First-principles data

Q: What does r2SCAN give for a TiW4B6(001) slab (Cmmm, orthorhombic) (top layer W2B4, then TiW2B2 and, on the other side, top layer TiW2B2, then W2B4)?
A: The average surface energy of the two slab faces is 3.89 J/m^2 and the tensile surface stress averaged over both faces and all in-plane directions is 3.2 N/m.

Q: What does r2SCAN give for the (111) surface of ScNi4Sn (F-43m) (ending in Sn over Ni and, on the other side, ending in 3 Ni over Sc)?
A: The average surface energy of the two slab faces is 1.65 J/m^2 and the tensile surface stress averaged over both faces and all in-plane directions is 1.2 N/m.

Task: estimate the r2SCAN result for the (100) surface of SrIr2 (Fd-3m) (ending in 2 Ir over Sr and, on the other side, ending in Sr over 2 Ir).
Answer: average surface energy of the two slab faces 1.59 J/m^2 and tensile surface stress averaged over both faces and all in-plane directions 1.5 N/m

Task: estimate the r2SCAN result for a Ti2VIr(111) slab (Ama2, orthorhombic) (top layer 2 Ti, then 2 Ir and, on the other side, top layer TiV, then TiV and 2 Ir).
Answer: average surface energy of the two slab faces 2.45 J/m^2 and tensile surface stress averaged over both faces and all in-plane directions 1.2 N/m